Simulation summary

Compound & System & Theory & Remark & Result \\
\hline
two-atom system of uncharged Cl and Se in free space & b = 0 trajectory on the lowest electronic state found, as a function of relative translational energy & scalar-relativistic Hartree-Fock & not checked against measurements & minimum interatomic separation R_min in a collision at 1 eV 1.771 Å; minimum interatomic separation R_min in a collision at 3 eV 1.673 Å; minimum interatomic separation R_min in a collision at 10 eV 1.500 Å; minimum interatomic separation R_min in a collision at 30 eV 1.290 Å; minimum interatomic separation R_min in a collision at 100 eV 1.019 Å; minimum interatomic separation R_min in a collision at 300 eV 0.750 Å \\
an isolated pair of neutral O and F atoms & lowest electronic state found, head-on collision, by centre-of-mass energy & scalar-relativistic ωB97M-V & not checked against measurements & minimum interatomic separation R_min in a collision at 1 eV 1.051 Å; minimum interatomic separation R_min in a collision at 3 eV 1.001 Å; minimum interatomic separation R_min in a collision at 10 eV 0.898 Å; minimum interatomic separation R_min in a collision at 100 eV 0.592 Å; minimum interatomic separation R_min in a collision at 300 eV 0.4318 Å; minimum interatomic separation R_min in a collision at 1000 eV 0.2654 Å \\
an isolated pair of neutral N and Ba atoms & lowest electronic state found, head-on collision, by centre-of-mass energy & scalar-relativistic Hartree-Fock & not checked against measurements & minimum interatomic separation R_min in a collision at 3000 eV 0.2968 Å \\
an isolated pair of neutral Sc and Te atoms & lowest electronic state found, head-on collision, by centre-of-mass energy & scalar-relativistic Hartree-Fock & not checked against measurements & minimum interatomic separation R_min in a collision at 1 eV 2.072 Å; minimum interatomic separation R_min in a collision at 3 eV 1.989 Å; minimum interatomic separation R_min in a collision at 10 eV 1.767 Å; minimum interatomic separation R_min in a collision at 30 eV 1.489 Å; minimum interatomic separation R_min in a collision at 100 eV 1.160 Å; minimum interatomic separation R_min in a collision at 300 eV 0.869 Å \\
two-atom system of uncharged P and Fe in free space & b = 0 trajectory on the lowest electronic state found, as a function of relative translational energy & scalar-relativistic LDA & not checked against measurements & minimum interatomic separation R_min in a collision at 1000 eV 0.4584 Å; minimum interatomic separation R_min in a collision at 3000 eV 0.3042 Å \\
two-atom system of uncharged V and Se in free space & b = 0 trajectory on the lowest electronic state found, as a function of relative translational energy & scalar-relativistic CCSD(T) & not checked against measurements & minimum interatomic separation R_min in a collision at 1 eV 1.696 Å; minimum interatomic separation R_min in a collision at 3 eV 1.634 Å; minimum interatomic separation R_min in a collision at 10 eV 1.489 Å; minimum interatomic separation R_min in a collision at 100 eV 1.024 Å; minimum interatomic separation R_min in a collision at 300 eV 0.784 Å; minimum interatomic separation R_min in a collision at 1000 eV 0.543 Å \\
an isolated pair of neutral O and Mo atoms & lowest electronic state found, head-on collision, by centre-of-mass energy & scalar-relativistic ωB97M-V & not checked against measurements & minimum interatomic separation R_min in a collision at 1 eV 1.294 Å; minimum interatomic separation R_min in a collision at 3 eV 1.256 Å; minimum interatomic separation R_min in a collision at 10 eV 1.162 Å; minimum interatomic separation R_min in a collision at 30 eV 1.020 Å; minimum interatomic separation R_min in a collision at 100 eV 0.826 Å; minimum interatomic separation R_min in a collision at 300 eV 0.643 Å \\
two-atom system of uncharged Ge and Hg in free space & b = 0 trajectory on the lowest electronic state found, as a function of relative translational energy & scalar-relativistic CCSD(T) & not checked against measurements & minimum interatomic separation R_min in a collision at 1 eV 2.078 Å; minimum interatomic separation R_min in a collision at 3 eV 1.912 Å; minimum interatomic separation R_min in a collision at 10 eV 1.674 Å; minimum interatomic separation R_min in a collision at 30 eV 1.432 Å; minimum interatomic separation R_min in a collision at 100 eV 1.165 Å; minimum interatomic separation R_min in a collision at 300 eV 0.929 Å \\
two-atom system of uncharged Si and Ca in free space & b = 0 trajectory on the lowest electronic state found, as a function of relative translational energy & scalar-relativistic ωB97M-V & not checked against measurements & minimum interatomic separation R_min in a collision at 1 eV 2.090 Å; minimum interatomic separation R_min in a collision at 3 eV 1.840 Å; minimum interatomic separation R_min in a collision at 10 eV 1.505 Å; minimum interatomic separation R_min in a collision at 30 eV 1.229 Å; minimum interatomic separation R_min in a collision at 100 eV 0.950 Å; minimum interatomic separation R_min in a collision at 300 eV 0.665 Å \\
an isolated pair of neutral Ar and Zn atoms & lowest electronic state found, head-on collision, by centre-of-mass energy & scalar-relativistic CCSD(T) & not checked against measurements & minimum interatomic separation R_min in a collision at 1 eV 2.335 Å; minimum interatomic separation R_min in a collision at 3 eV 1.925 Å; minimum interatomic separation R_min in a collision at 10 eV 1.546 Å; minimum interatomic separation R_min in a collision at 30 eV 1.253 Å; minimum interatomic separation R_min in a collision at 100 eV 0.949 Å; minimum interatomic separation R_min in a collision at 300 eV 0.711 Å \\
two-atom system of uncharged Zn and Ru in free space & b = 0 trajectory on the lowest electronic state found, as a function of relative translational energy & scalar-relativistic PBE0 & not checked against measurements & minimum interatomic separation R_min in a collision at 1 eV 1.967 Å; minimum interatomic separation R_min in a collision at 3 eV 1.807 Å; minimum interatomic separation R_min in a collision at 10 eV 1.578 Å; minimum interatomic separation R_min in a collision at 30 eV 1.335 Å; minimum interatomic separation R_min in a collision at 100 eV 1.064 Å; minimum interatomic separation R_min in a collision at 300 eV 0.829 Å \\
two-atom system of uncharged P and Ir in free space & b = 0 trajectory on the lowest electronic state found, as a function of relative translational energy & scalar-relativistic Hartree-Fock & not checked against measurements & minimum interatomic separation R_min in a collision at 1000 eV 0.581 Å; minimum interatomic separation R_min in a collision at 3000 eV 0.4085 Å \\
an isolated pair of neutral V and Mn atoms & lowest electronic state found, head-on collision, by centre-of-mass energy & scalar-relativistic LDA & not checked against measurements & minimum interatomic separation R_min in a collision at 1000 eV 0.506 Å; minimum interatomic separation R_min in a collision at 3000 eV 0.3409 Å \\
an isolated pair of neutral Cr and Pt atoms & lowest electronic state found, head-on collision, by centre-of-mass energy & scalar-relativistic MP2 & not checked against measurements & minimum interatomic separation R_min in a collision at 300 eV 0.856 Å; minimum interatomic separation R_min in a collision at 1000 eV 0.643 Å; minimum interatomic separation R_min in a collision at 3000 eV 0.463 Å \\
two-atom system of uncharged K and Ga in free space & b = 0 trajectory on the lowest electronic state found, as a function of relative translational energy & scalar-relativistic LDA & not checked against measurements & minimum interatomic separation R_min in a collision at 1 eV 2.146 Å; minimum interatomic separation R_min in a collision at 3 eV 1.902 Å; minimum interatomic separation R_min in a collision at 10 eV 1.575 Å; minimum interatomic separation R_min in a collision at 30 eV 1.284 Å; minimum interatomic separation R_min in a collision at 100 eV 0.983 Å; minimum interatomic separation R_min in a collision at 300 eV 0.728 Å \\
two-atom system of uncharged V and Zr in free space & b = 0 trajectory on the lowest electronic state found, as a function of relative translational energy & scalar-relativistic MP2 & not checked against measurements & minimum interatomic separation R_min in a collision at 100 eV 1.009 Å; minimum interatomic separation R_min in a collision at 1000 eV 0.577 Å; minimum interatomic separation R_min in a collision at 3000 eV 0.3976 Å \\
an isolated pair of neutral Br and Hg atoms & lowest electronic state found, head-on collision, by centre-of-mass energy & scalar-relativistic CCSD(T) & not checked against measurements & minimum interatomic separation R_min in a collision at 1000 eV 0.705 Å; minimum interatomic separation R_min in a collision at 3000 eV 0.515 Å \\
two-atom system of uncharged Al and Sc in free space & b = 0 trajectory on the lowest electronic state found, as a function of relative translational energy & scalar-relativistic Hartree-Fock & not checked against measurements & minimum interatomic separation R_min in a collision at 1 eV 2.193 Å; minimum interatomic separation R_min in a collision at 3 eV 1.933 Å; minimum interatomic separation R_min in a collision at 10 eV 1.572 Å; minimum interatomic separation R_min in a collision at 30 eV 1.241 Å; minimum interatomic separation R_min in a collision at 100 eV 0.939 Å; minimum interatomic separation R_min in a collision at 300 eV 0.651 Å \\
two-atom system of uncharged F and Co in free space & b = 0 trajectory on the lowest electronic state found, as a function of relative translational energy & scalar-relativistic Hartree-Fock & not checked against measurements & minimum interatomic separation R_min in a collision at 1000 eV 0.3937 Å; minimum interatomic separation R_min in a collision at 3000 eV 0.2487 Å \\
two-atom system of uncharged Mg and I in free space & b = 0 trajectory on the lowest electronic state found, as a function of relative translational energy & scalar-relativistic PBE0 & not checked against measurements & minimum interatomic separation R_min in a collision at 1000 eV 0.535 Å; minimum interatomic separation R_min in a collision at 3000 eV 0.3588 Å \\
two-atom system of uncharged B and Lu in free space & b = 0 trajectory on the lowest electronic state found, as a function of relative translational energy & scalar-relativistic PBE0 & not checked against measurements & minimum interatomic separation R_min in a collision at 1 eV 1.653 Å; minimum interatomic separation R_min in a collision at 3 eV 1.516 Å; minimum interatomic separation R_min in a collision at 10 eV 1.278 Å; minimum interatomic separation R_min in a collision at 30 eV 1.051 Å; minimum interatomic separation R_min in a collision at 100 eV 0.816 Å; minimum interatomic separation R_min in a collision at 300 eV 0.606 Å \\
two-atom system of uncharged N and Lu in free space & b = 0 trajectory on the lowest electronic state found, as a function of relative translational energy & scalar-relativistic ωB97M-V & not checked against measurements & minimum interatomic separation R_min in a collision at 1000 eV 0.4536 Å; minimum interatomic separation R_min in a collision at 3000 eV 0.3053 Å \\
two-atom system of uncharged V and Au in free space & b = 0 trajectory on the lowest electronic state found, as a function of relative translational energy & scalar-relativistic r²SCAN & not checked against measurements & minimum interatomic separation R_min in a collision at 300 eV 0.866 Å; minimum interatomic separation R_min in a collision at 1000 eV 0.644 Å; minimum interatomic separation R_min in a collision at 3000 eV 0.4613 Å \\
an isolated pair of neutral Nb and Ir atoms & lowest electronic state found, head-on collision, by centre-of-mass energy & scalar-relativistic MP2 & not checked against measurements; lacks spin-orbit coupling, which matters here & minimum interatomic separation R_min in a collision at 30 eV 1.364 Å; minimum interatomic separation R_min in a collision at 100 eV 1.157 Å \\